Relaxed structures from a DFT study of interstitial O near the interface of Al2O3 on As-terminated In0.5Ga0.5As(001)

They can include metastable forms and reference structures, such as a clean host or a free molecule. Learned potentials proposed many of the starting structures, and made any amorphous part.

A periodic cell (Al58As56Ga24H4In24O82, charge -2), relaxed in HSE06:
248
Lattice="11.849 0 0 0 11.7451 0 -0.5169 -0.4714 31.2563" pbc="T T T"
As 7.949 2.082 0.214
As 0.912 0.699 0.259
As 4.218 4.744 0.28
As 8.078 7.695 0.3
As 10.636 4.829 0.398
As 0.639 6.499 0.379
H 5.317 5.766 0.519
As 3.459 9.312 0.641
As 9.561 9.65 0.653
In 11.796 2.761 1.553
In 5.789 8.689 1.566
Ga 2.65 11.438 1.616
Ga 8.508 -0.007 1.706
In 5.727 2.952 1.672
Ga 2.59 5.746 1.843
In 11.696 8.56 1.827
Ga 9.008 5.916 1.883
As 4.119 1.301 3.009
As 10.071 1.377 3.094
As 7.386 4.391 3.137
As 4.161 7.189 3.189
As 7.234 10.18 3.207
As 1.41 4.135 3.278
As 1.367 10.095 3.291
As 10.146 7.291 3.515
Ga 2.844 2.731 4.646
Ga 8.69 2.816 4.581
In 11.577 11.608 4.637
In 5.65 11.664 4.641
In 5.703 5.713 4.676
Ga 2.795 8.634 4.677
In 11.714 5.643 4.766
Ga 8.647 8.759 4.75
As 1.409 1.291 6.102
As 7.313 1.357 6.092
As 7.275 7.228 6.149
As 4.119 10.154 6.146
As 4.164 4.201 6.16
As 10.026 4.226 6.161
As 1.441 7.178 6.177
As 10.037 10.184 6.199
Ga 8.667 -0.09 7.604
In 5.757 2.777 7.644
In 11.677 2.77 7.584
Ga 2.79 5.696 7.6
Ga 8.665 5.755 7.589
In 5.712 8.7 7.634
In 11.656 8.66 7.609
Ga 2.749 11.595 7.613
As 4.135 1.309 9.097
As 10.064 1.333 9.067
As 1.399 4.26 9.065
As 7.316 4.301 9.095
As 4.132 7.176 9.066
As 10.033 7.208 9.08
As 1.393 10.134 9.095
As 7.321 10.18 9.085
Ga 2.772 2.808 10.536
Ga 8.715 2.824 10.509
In 11.615 5.702 10.527
Ga 2.76 8.623 10.529
In 5.746 -0.126 10.594
In 11.649 -0.129 10.556
In 5.696 5.744 10.585
Ga 8.68 8.709 10.557
As 1.373 1.391 12.001
As 7.353 1.416 12.007
As 10.071 4.213 12.035
As 1.35 7.168 11.982
As 7.292 7.233 12.021
As 4.175 10.055 11.974
As 10.065 10.17 12.041
As 4.123 4.243 12.061
Ga 2.797 -0.152 13.299
Ga 8.65 5.701 13.407
Ga 8.745 -0.005 13.478
Ga 2.66 5.681 13.474
In -0.201 8.647 13.489
In -0.187 2.804 13.607
In 5.795 2.845 13.566
In 5.74 8.668 13.598
As 4.151 1.243 14.79
As 1.401 10.253 14.781
As 3.989 7.146 14.909
As 9.966 7.139 14.862
As 7.387 10.306 14.894
As 10.09 1.368 15.144
As 1.362 4.274 15.13
As 7.317 4.419 15.066
Ga 8.759 8.786 16.281
Ga 2.84 8.9 16.253
In 5.651 -0.142 16.431
Ga 2.776 2.546 16.381
Ga 8.681 2.945 16.541
In 5.495 5.747 16.541
In 11.507 5.802 16.506
In -0.121 -0.216 16.562
As 0.721 8.018 17.472
As 6.569 7.99 17.483
As 2.086 0.571 17.707
As 4.584 3.545 17.672
H 8.449 0.351 17.817
As 4.668 9.608 17.832
As 7.337 1.385 17.893
As 10.609 9.497 17.873
As 10.007 4.526 18.278
H 1.035 7.736 18.924
Al 3.042 3.922 19.399
O 1.447 4.652 19.717
O 9.663 -0.19 19.828
O 6.91 5.909 19.754
Al -0.143 3.8 19.934
Al 6.946 7.854 19.885
Al 1.537 1.068 19.998
O -0.003 2.018 19.978
Al 8.644 5.721 20.015
O 6.993 9.639 20.163
O 4.572 0.297 20.322
Al 7.502 1.778 20.399
O 2.784 2.416 20.443
O 8.781 7.502 20.43
O 3.853 5.148 20.494
Al 8.389 10.683 20.544
Al 10.433 1.118 20.594
O 9.172 2.409 20.608
Al 5.706 10.826 20.692
Al 4.454 1.889 20.827
O 6.032 2.733 20.759
Al 5.509 5.724 20.816
O 7.184 0.15 21.042
Al 2.183 5.808 21.012
O 5.503 7.506 21.036
O 1.05 -0.115 21.178
O 2.706 7.528 21.27
O 0.454 6.389 21.521
O 11.176 3.942 21.647
O 8.735 5.019 21.642
Al 9.837 8.243 21.7
O -0.303 8.885 21.809
O 9.151 9.875 21.921
Al 4.198 8.305 21.955
O 4.8 10.018 22.037
Al 9.341 3.414 22.145
Al 1.165 7.89 22.214
O 6.216 5.066 22.297
Al 0.632 10.43 22.32
O 10.48 0.807 22.378
O 4.307 2.615 22.522
Al 6.13 3.312 22.5
O 2.012 4.726 22.466
O 7.77 2.498 22.626
Al 0.233 5.075 22.693
O 1.958 9.456 22.913
Al 2.685 3.221 22.95
Al 7.904 5.908 23.024
O 9.314 7.17 23.062
Al 9.763 10.87 23.247
Al 11.358 1.942 23.448
O 1.224 2.374 23.406
Al 4.824 10.957 23.613
O 5.898 0.752 23.733
O 4.107 7.751 23.651
O 10.128 3.14 23.767
O 1.506 7.223 23.804
O 11.442 10.742 23.8
Al 7.507 1.414 24.011
O 8.445 -0.089 24.057
O 3.567 0.47 24.159
O 6.037 3.214 24.313
O 8.283 4.733 24.309
O 6.792 6.621 24.287
O -0.338 5.303 24.367
Al 2.585 8.586 24.428
O 6.139 9.971 24.399
Al 4.646 1.926 24.474
O 9.16 9.341 24.615
O 3.168 3.241 24.706
Al 9.721 7.673 24.734
Al 5.205 7.077 24.822
O 3.75 9.924 24.866
Al 6.577 4.821 25.029
Al 7.757 10.268 24.989
O -0.124 1.392 25.105
Al 9.906 4.61 25.089
Al 0.749 6.587 25.249
Al 1.486 2.31 25.322
O 4.852 5.424 25.339
Al -0.156 -0.324 25.417
O 11.329 7.835 25.391
Al 3.027 -0.35 25.697
O 7.952 1.694 25.759
Al 3.382 4.589 25.891
O 2.256 5.879 25.99
O 9.512 6.4 26.012
Al 5.331 9.791 26.015
O 1.334 10.707 25.951
O 1.99 8.306 26.139
O 2.475 1.218 26.328
O 4.979 1.899 26.267
O 5.222 8.041 26.33
O 1.033 3.51 26.435
O 10.308 -0.025 26.517
Al 9.604 1.693 26.549
O 9.865 3.49 26.485
O 7.1 10.181 26.616
Al 6.591 2.412 26.656
O 6.776 4.172 26.671
O 4.402 11.034 26.903
Al 10.68 7.42 27.172
Al 1.055 9.513 27.327
Al 3.526 2.003 27.541
O 3.564 3.799 27.478
O 0.411 6.61 27.508
Al 2.207 7.021 27.459
O 11.092 9.181 27.514
Al 5.213 7.573 28.071
Al 10.622 10.804 28.06
Al 1.095 3.52 28.154
O 9.421 1.9 28.343
O 6.945 2.089 28.344
Al 9.68 3.703 28.302
Al 6.731 4.787 28.311
O 3.802 6.491 28.267
Al 7.654 10.024 28.299
O 6.56 6.513 28.432
O 0.485 11.111 28.397
O 1.969 8.548 28.545
O 8.218 8.45 28.488
Al 4.785 11.252 28.644
O 1.912 2.018 28.706
O 11.328 4.081 28.736
O 8.403 4.824 28.808
O 10.191 6.707 28.785
O 4.796 9.127 28.825
O 9.036 11.1 28.761
O 4.507 1.332 28.888
Al 3.601 4.82 29.002
O 1.78 4.989 28.95
O 6.556 11.243 28.994
Al 8.032 0.847 29.129
Al -0.042 5.789 29.108
Al 8.386 6.807 29.057
O 5.42 4.071 29.242
O 3.065 11.052 29.284
Al 1.587 0.386 29.393
Al 5.731 2.342 29.639
Al 3.164 9.295 29.598
H 9.418 9.374 30.468

A periodic cell (Al58As56Ga24H4In24O82, charge -1, net moment 1 μB), relaxed in HSE06:
248
Lattice="11.849 0 0 0 11.7451 0 -0.5169 -0.4714 31.2563" pbc="T T T"
As 7.918 2.078 0.213
As 4.162 4.716 0.218
As 0.993 0.757 0.322
As 0.652 6.521 0.288
As 10.656 4.845 0.374
H 5.23 5.781 0.417
As 8.103 7.73 0.395
As 3.868 9.875 0.523
As 9.589 9.696 0.686
In 11.81 2.793 1.57
In 5.739 2.995 1.644
Ga 8.511 0.029 1.73
In 5.866 8.681 1.673
Ga 2.535 5.723 1.782
In 11.726 8.549 1.805
Ga 2.661 11.652 1.787
Ga 9.07 5.907 1.919
As 4.193 1.397 3.103
As 10.076 1.417 3.096
As 7.397 4.425 3.119
As 4.096 7.227 3.105
As 1.408 4.172 3.296
As 1.409 10.095 3.262
As 7.272 10.225 3.257
As 10.186 7.324 3.525
Ga 8.698 2.85 4.595
In 5.718 5.786 4.626
In 11.609 11.64 4.612
In 5.685 -0.049 4.709
Ga 2.86 2.805 4.692
Ga 2.806 8.668 4.695
In 11.735 5.68 4.804
Ga 8.69 8.791 4.78
As 1.428 1.321 6.094
As 7.344 1.401 6.119
As 4.197 4.286 6.15
As 7.285 7.265 6.137
As 10.036 4.254 6.167
As 1.466 7.215 6.193
As 4.134 10.173 6.158
As 10.084 10.225 6.198
Ga 8.701 -0.06 7.618
In 5.77 2.83 7.649
In 11.689 2.789 7.593
Ga 2.814 5.738 7.624
Ga 8.669 5.779 7.596
In 11.679 8.696 7.632
Ga 2.759 11.624 7.624
In 5.732 8.724 7.655
As 4.151 1.345 9.084
As 10.085 1.358 9.081
As 1.416 4.286 9.059
As 7.329 4.332 9.107
As 4.154 7.204 9.083
As 10.045 7.234 9.073
As 1.412 10.166 9.109
As 7.346 10.209 9.083
Ga 2.783 2.83 10.54
Ga 8.727 2.846 10.522
In 11.628 5.725 10.529
Ga 2.776 8.647 10.544
In 5.76 -0.098 10.592
In 11.661 -0.109 10.579
In 5.708 5.763 10.61
Ga 8.697 8.732 10.566
As 1.387 1.414 12.003
As 7.365 1.432 12.011
As 10.087 4.234 12.034
As 1.362 7.188 11.984
As 7.313 7.255 12.023
As 4.196 10.076 11.972
As 4.132 4.256 12.069
As 10.079 10.182 12.054
Ga 2.804 -0.143 13.294
Ga 8.668 5.721 13.413
Ga 8.752 0.007 13.491
Ga 2.666 5.696 13.485
In -0.188 8.655 13.509
In -0.176 2.822 13.614
In 5.803 2.853 13.578
In 5.754 8.68 13.604
As 4.15 1.246 14.782
As 1.419 10.264 14.788
As 9.982 7.145 14.88
As 4.006 7.154 14.911
As 7.397 10.308 14.902
As 10.103 1.385 15.145
As 1.362 4.294 15.14
As 7.326 4.44 15.057
Ga 8.764 8.785 16.297
Ga 2.854 8.9 16.263
In 5.627 -0.163 16.418
Ga 2.776 2.555 16.37
Ga 8.688 2.972 16.534
In 11.505 5.806 16.548
In -0.112 -0.205 16.566
In 5.499 5.744 16.55
As 0.736 8.024 17.482
As 6.598 7.965 17.511
As 4.604 3.521 17.646
H 8.445 0.349 17.737
As 2.089 0.59 17.712
As 7.333 1.378 17.824
As 4.692 9.585 17.844
As 10.623 9.505 17.878
As 9.992 4.537 18.326
H 1.061 7.761 18.935
Al 3.049 3.897 19.366
O 9.608 -0.161 19.739
O 1.444 4.615 19.686
O 6.944 5.882 19.834
Al 6.961 7.819 19.926
Al 1.555 1.062 20.017
O -0.002 2.006 20.002
Al -0.141 3.795 19.95
Al 8.663 5.719 20.134
O 7.006 9.607 20.183
O 4.557 0.241 20.29
Al 7.485 1.743 20.296
O 3.834 5.16 20.403
Al 10.393 1.123 20.523
O 2.804 2.411 20.457
O 8.814 7.49 20.529
Al 8.392 10.675 20.52
O 9.14 2.423 20.584
O 6.028 2.662 20.738
Al 5.709 10.795 20.69
Al 4.457 1.824 20.82
Al 5.485 5.696 20.842
O 7.18 0.141 21.004
Al 2.192 5.787 20.96
O 5.493 7.491 21.005
O 1.161 -0.125 21.219
O 2.714 7.507 21.239
O 0.458 6.369 21.477
O 11.163 3.969 21.664
Al 9.925 8.295 21.705
O 8.756 5.068 21.81
O -0.222 8.891 21.768
Al 4.203 8.282 21.913
O 9.211 9.909 21.881
O 4.799 9.993 22.04
Al 9.35 3.382 22.131
Al 1.19 7.842 22.203
O 10.495 0.752 22.279
O 5.953 4.959 22.323
Al 0.712 10.4 22.326
O 2.035 4.697 22.422
O 4.315 2.501 22.54
Al 6.1 3.267 22.472
O 7.784 2.553 22.65
Al 0.281 5.1 22.7
Al 2.707 3.186 22.89
O 2.001 9.368 22.939
O 9.562 7.319 23.2
Al 9.783 10.932 23.218
O 1.262 2.34 23.335
Al 8.3 6.044 23.267
Al -0.388 1.764 23.37
O 4.182 7.683 23.601
Al 4.803 10.903 23.629
O 5.866 0.707 23.736
O 10.196 2.949 23.724
O -0.353 10.765 23.75
O 1.544 7.057 23.753
O 8.423 0.01 23.971
Al 7.444 1.471 24.014
O 3.525 0.37 24.225
O 6.885 6.536 24.223
O 6.111 3.125 24.34
O -0.374 5.295 24.394
Al 2.671 8.433 24.376
O 6.178 9.959 24.391
Al 4.607 1.837 24.469
O 8.505 4.778 24.491
O 9.29 9.606 24.549
O 3.175 3.164 24.686
Al 5.304 7.032 24.759
Al 9.982 8.031 24.837
O 3.77 9.82 24.885
O 0.016 1.243 25.016
Al 10.12 4.218 24.966
Al 6.655 4.769 24.971
Al 7.789 10.376 24.955
Al 1.528 2.2 25.293
O 4.912 5.39 25.281
Al 0.775 6.575 25.297
O -0.192 8.158 25.293
Al -0.144 11.322 25.436
O 7.905 1.664 25.788
Al 3.462 4.538 25.816
Al 2.974 11.246 25.772
O 2.179 5.644 26.003
Al 5.371 9.737 25.99
O 2.198 8.015 26.059
O 1.265 10.486 26.067
O 9.325 7.232 26.197
O 4.939 1.867 26.267
O 5.338 7.978 26.293
O 10.242 -0.008 26.44
O 2.447 1.104 26.392
O 0.907 3.363 26.374
O 9.891 3.401 26.501
Al 9.516 1.638 26.599
Al 6.54 2.406 26.64
O 7.163 10.144 26.601
O 6.776 4.169 26.662
Al 0.769 8.838 26.843
O 4.441 10.969 26.89
O 0.291 6.753 27.336
O 3.576 3.768 27.422
Al 3.506 1.972 27.537
Al 2.182 6.734 27.516
O 11.002 9.338 27.629
Al 9.941 7.909 27.654
Al 5.183 7.54 28.025
Al 1.071 3.574 28.056
Al 10.616 11.022 28.077
O 3.869 6.397 28.218
O 6.884 2.033 28.326
Al 9.677 3.683 28.322
Al 6.717 4.799 28.287
Al 7.661 10.022 28.285
O 9.356 1.906 28.388
O 1.815 8.378 28.443
O 0.179 0.043 28.517
O 6.567 6.542 28.512
O 8.378 8.441 28.518
Al 4.729 11.201 28.633
O 11.32 4.177 28.672
O 1.773 5.163 28.721
O 8.981 11.128 28.749
O 1.991 2.199 28.757
O 8.384 4.815 28.821
O 4.664 9.067 28.772
O 4.472 1.278 28.902
Al 3.625 4.755 28.946
Al -0.108 5.914 28.942
O 10.117 6.747 28.985
O 6.497 11.139 29.02
Al 7.976 0.84 29.145
O 5.417 4.047 29.217
O 2.926 11.052 29.161
Al 8.291 6.734 29.267
Al 1.551 0.559 29.388
Al 2.965 9.285 29.356
Al 5.693 2.311 29.624
H 9.415 9.429 30.496

A periodic cell (Al58As56Ga24H4In24O81), relaxed in r2SCAN:
247
Lattice="11.849 0 0 0 11.7451 0 -0.5169 -0.4714 31.2563" pbc="T T T"
As 0.922 0.694 0.191
As 7.981 2.045 0.228
As 4.191 4.636 0.287
As 10.642 4.747 0.343
As 8.05 7.739 0.264
As 0.668 6.433 0.413
H 5.292 5.657 0.527
As 3.359 9.215 0.479
As 9.585 9.661 0.637
In 5.678 8.691 1.54
In 11.793 2.697 1.563
Ga 2.593 11.337 1.558
In 5.726 2.845 1.707
Ga 8.507 11.71 1.741
Ga 8.992 5.859 1.805
In 11.684 8.503 1.848
Ga 2.591 5.666 1.876
As 4.07 1.209 2.979
As 10.07 1.339 3.108
As 7.381 4.358 3.102
As 4.138 7.149 3.18
As 7.199 10.132 3.174
As 1.395 4.074 3.288
As 1.36 10.049 3.287
As 10.097 7.217 3.474
Ga 2.833 2.665 4.645
Ga 8.684 2.793 4.58
In 5.63 11.625 4.639
In 5.705 5.679 4.668
Ga 2.784 8.596 4.686
Ga 8.619 8.703 4.728
In 11.579 11.57 4.655
In 11.696 5.604 4.768
As 1.408 1.251 6.113
As 7.305 1.325 6.07
As 4.153 4.159 6.133
As 7.265 7.192 6.146
As 4.107 10.112 6.145
As 10.011 4.191 6.164
As 1.427 7.144 6.166
As 10.012 10.132 6.171
In 5.751 2.746 7.636
In 11.671 2.738 7.595
Ga 2.783 5.659 7.586
Ga 8.656 5.723 7.595
In 11.642 8.628 7.61
In 5.705 8.667 7.645
Ga 2.747 11.556 7.623
Ga 8.657 11.62 7.585
As 4.129 1.281 9.092
As 10.047 1.295 9.057
As 1.402 4.236 9.061
As 7.31 4.268 9.091
As 4.115 7.138 9.059
As 10.022 7.177 9.08
As 1.386 10.1 9.092
As 7.321 10.156 9.079
Ga 2.774 2.784 10.533
Ga 8.713 2.797 10.505
In 11.618 5.682 10.531
Ga 2.752 8.59 10.527
In 11.641 -0.157 10.553
In 5.745 -0.149 10.597
In 5.691 5.715 10.583
Ga 8.678 8.688 10.555
As 1.373 1.368 11.988
As 7.356 1.395 12.009
As 10.067 4.189 12.03
As 1.349 7.149 11.995
As 7.296 7.21 12.011
As 4.164 10.028 11.968
As 10.064 10.14 12.047
As 4.114 4.225 12.069
Ga 2.786 -0.176 13.287
Ga 8.665 5.697 13.398
Ga 8.748 -0.028 13.473
Ga 2.658 5.667 13.488
In -0.198 8.629 13.515
In -0.171 2.792 13.599
In 5.8 2.832 13.566
In 5.736 8.638 13.588
As 4.132 1.229 14.771
As 1.415 10.243 14.803
As 3.986 7.131 14.931
As 9.968 7.111 14.89
As 7.399 10.269 14.883
As 10.113 1.346 15.133
As 1.369 4.257 15.147
As 7.33 4.426 15.059
Ga 8.767 8.771 16.298
Ga 2.835 8.878 16.286
In 5.623 -0.196 16.371
Ga 2.78 2.526 16.384
Ga 8.705 2.936 16.482
In 11.52 5.782 16.545
In -0.104 -0.225 16.589
In 5.509 5.736 16.555
As 0.734 8.003 17.513
As 6.576 7.978 17.52
H 8.433 0.323 17.738
As 4.603 3.511 17.674
As 2.098 0.586 17.754
As 7.329 1.368 17.777
As 10.607 9.485 17.903
As 4.67 9.612 17.879
As 10.047 4.539 18.374
H 1.051 7.729 18.968
Al 3.074 3.92 19.382
O 1.488 4.642 19.715
O 9.623 -0.16 19.791
O 6.932 5.908 19.82
Al 6.923 7.845 19.913
Al 1.58 1.091 20.047
O 0.036 2.066 19.996
Al -0.096 3.862 20.07
Al 8.679 5.743 20.052
Al 7.475 1.788 20.207
O 6.96 9.622 20.205
O 4.498 0.318 20.353
Al 10.413 1.191 20.441
O 9.132 2.449 20.533
O 2.803 2.477 20.536
O 3.875 5.144 20.506
O 8.752 7.537 20.461
Al 8.331 10.715 20.496
Al 5.624 10.805 20.619
O 6.076 2.785 20.705
Al 4.497 1.931 20.795
Al 5.517 5.72 20.846
O 7.12 0.192 20.935
Al 2.177 5.804 20.973
O 5.466 7.495 21.095
O 1.103 -0.13 21.201
O 2.632 7.524 21.285
O 0.39 6.311 21.391
O 8.805 5.027 21.705
Al 9.762 8.344 21.696
O 11.476 8.899 21.746
O 11.3 3.819 21.885
O 9.12 9.999 21.935
Al 4.125 8.29 21.973
O 4.736 10.011 22.034
Al 9.334 3.368 22.103
Al 1.022 7.83 22.148
O 10.533 0.951 22.238
O 6.264 5.082 22.343
Al 0.598 10.411 22.291
O 4.419 2.639 22.512
Al 6.177 3.312 22.474
O 2.093 4.84 22.514
O 7.792 2.537 22.635
Al 2.793 3.296 22.832
Al 0.36 5.32 22.906
O 1.83 9.337 22.932
Al 7.885 5.894 23.042
Al 9.799 11.226 23.024
O 9.203 7.252 23.064
Al -0.348 2.168 23.213
O 1.4 2.371 23.27
Al 4.845 11.004 23.568
O 5.942 0.78 23.743
O 0.942 6.985 23.733
O 3.915 7.692 23.686
O 11.373 10.809 23.73
O 10.001 2.966 23.777
O 8.479 -0.014 24.031
Al 7.526 1.5 24.045
O 3.614 0.469 24.164
O 6.13 3.234 24.325
O 6.743 6.646 24.348
Al 2.448 8.627 24.439
O 6.094 9.997 24.384
Al 4.686 1.967 24.471
O 8.392 4.937 24.507
O -0.381 5.117 24.549
O 3.249 3.269 24.643
Al 9.362 7.725 24.728
Al 5.081 7.042 24.841
O 9.08 9.357 24.823
O 0.005 1.528 24.933
O 3.658 9.87 24.946
Al 9.973 4.253 24.981
Al 7.721 10.364 24.951
Al 6.522 4.841 25.084
Al 1.624 2.34 25.196
Al -0.114 -0.162 25.296
O 4.768 5.393 25.366
Al 0.526 6.667 25.509
Al 3.056 -0.306 25.707
O 7.958 1.7 25.813
O 1.266 8.368 25.756
Al 3.198 4.592 25.93
O 10.413 7.091 25.923
O 1.344 10.833 25.887
Al 5.3 9.779 26.009
O 2.256 6.093 26.104
O 2.536 1.283 26.32
O 5.018 1.93 26.268
O 1.355 3.66 26.328
O 5.166 8.026 26.332
O 10.427 0.124 26.49
Al 9.571 1.701 26.632
O 9.906 3.462 26.553
O 7.083 10.15 26.591
Al 6.611 2.426 26.718
O 6.78 4.194 26.708
O 4.451 11.078 26.891
Al 1.057 9.544 27.16
Al 3.606 2.033 27.545
O 3.632 3.841 27.534
O 11.134 9.349 27.474
Al 10.458 7.743 27.638
O 0.324 6.785 27.671
Al 2.165 6.773 27.794
Al 1.22 3.597 28.083
Al 5.223 7.593 28.078
Al 10.759 10.992 28.051
O 8.626 8.355 28.162
O 2.191 8.596 28.202
Al 7.819 9.963 28.184
Al 6.781 4.845 28.323
O 9.482 1.875 28.432
O 7.013 2.077 28.382
Al 9.747 3.671 28.427
O 3.901 6.486 28.434
O 6.648 6.601 28.408
O 0.623 11.184 28.36
Al 4.893 11.259 28.632
O 1.98 2.097 28.694
O -0.412 4.102 28.663
O 9.129 11.081 28.7
O 8.463 4.862 28.778
O 1.853 5.165 28.834
O 4.891 9.172 28.801
O 4.599 1.353 28.887
O 6.686 11.165 28.961
Al 3.746 4.797 29.087
O 10.195 6.701 29.064
Al 8.059 0.781 29.179
Al -0.068 5.797 29.202
Al 8.39 6.806 29.176
O 5.527 4.105 29.299
O 3.16 11.094 29.273
Al 1.688 0.441 29.392
Al 3.215 9.33 29.484
Al 5.809 2.356 29.696
H 9.475 9.411 30.459
